First-principles data

- Fe<sub>5</sub>As (iron arsenide) (#65): r2SCAN site moments (As) -0.05 μB
- VMnAl2 (F-43m): r2SCAN site moments (V) -2.04 μB, site moments (Mn) 2.84 μB
- CoPdRh2O6 (Cmmm): r2SCAN+U site moments (Co) 2.58 μB, site moments (Pd) -0.03 μB, site moments (Rh) -0.37 μB
- Am<sub>2</sub>RbSbS<sub>8</sub> (#8): r2SCAN+rVV10 site moments (Am) 5.55 μB
- K<sub>3</sub>CePa<sub>2</sub>Te<sub>6</sub> (potassium cerium protactinium telluride) (#12): r2SCAN+rVV10 site moments (Ce) 1.21 μB, site moments (Pa) 1.49 μB
- Ba<sub>4</sub>GdMn<sub>3</sub>O<sub>12</sub> (barium gadolinium manganese oxide) (#166): r2SCAN+U site moments (Gd) 6.75 μB
- CsSrCrS4 (P21/m): r2SCAN+rVV10 site moments (Cr) 1.07 μB
- YScMg4 (F-43m): r2SCAN site moments (Y) 0.16 μB, site moments (Sc) 0.34 μB
- Cs4In3PuBr12 (Im-3m): r2SCAN+rVV10 site moments (Pu) 4.83 μB
- Cs3UF7 (#8): r2SCAN+U site moments (U) 1.67 μB
- NbCrLi<sub>4</sub>Te<sub>2</sub>O<sub>12</sub> (#1): r2SCAN site moments (Cr) 2.38 μB
- WNi<sub>5</sub>Ir<sub>4</sub> intermetallic (#2): r2SCAN site moments (W) -0.06 μB
- VIr<sub>7</sub> intermetallic (#225): r2SCAN site moments (V) 0.84 μB
- CmRhIr (#74): r2SCAN site moments (Cm) 6.88 μB, site moments (Rh) -0.08 μB, site moments (Ir) -0.11 μB
- HfV<sub>2</sub>Mn<sub>3</sub> intermetallic (#123): r2SCAN site moments (Hf) -0.56 μB, site moments (V) -2.08 μB
- Ca<sub>4</sub>Mn<sub>3</sub>RuSi<sub>4</sub> (calcium manganese ruthenium silicide) (#115): r2SCAN site moments (Ru) -0.25 μB
- Rb<sub>3</sub>K<sub>2</sub>OsO<sub>6</sub> (rubidium potassium osmium oxide) (#12): r2SCAN site moments (Os) 0.41 μB
- CeCd<sub>11</sub> intermetallic (#221): r2SCAN site moments (Ce) 1.10 μB
- LaSc<sub>2</sub>Co intermetallic (#123): r2SCAN site moments (La) -0.10 μB, site moments (Sc) -0.20 μB, site moments (Co) 1.38 μB
- TaMnIrPt intermetallic (#47): r2SCAN site moments (Ta) -0.42 μB, site moments (Mn) 3.36 μB, site moments (Ir) 0.11 μB, site moments (Pt) 0.05 μB
- K<sub>6</sub>PaO<sub>6</sub> (potassium protactinium oxide) (#148): r2SCAN site moments (Pa) 0.07 μB, site moments (O) 0.14 μB
- MnAgHF<sub>6</sub> (#1): r2SCAN+U site moments (Ag) -0.52 μB, site moments (Mn) 3.13 μB
- MgRh<sub>2</sub>PdB (magnesium rhodium palladium boride) (#123): r2SCAN site moments (Rh) 0.25 μB, site moments (Pd) 0.14 μB
- AlAcIO<sub>6</sub> (#149): r2SCAN site moments (I) 0.11 μB, site moments (O) 0.12 μB
- CrV3Se6 (R3): r2SCAN site moments (Cr) 3.03 μB
- CuMn<sub>4</sub>O<sub>8</sub> (copper manganese oxide) (#12): r2SCAN+U site moments (Cu) -0.65 μB
- Co2Ni8Pt (C2/m): r2SCAN site moments (Co) 2.03 μB, site moments (Pt) 0.31 μB
- PuRbO<sub>3</sub>Cl (#11): r2SCAN+U site moments (Pu) 1.69 μB
- Fe<sub>6</sub>Ni<sub>5</sub>Ir intermetallic (#65): r2SCAN site moments (Ir) 0.55 μB
- GdMn3V4O12 (R-3): r2SCAN+U site moments (Gd) 6.97 μB, site moments (Mn) 3.65 μB
- Ta2Mn21C6 (Fmm2): r2SCAN site moments (Ta) -0.49 μB
- MnCo<sub>3</sub>Pt<sub>4</sub> intermetallic (#51): r2SCAN site moments (Mn) 3.80 μB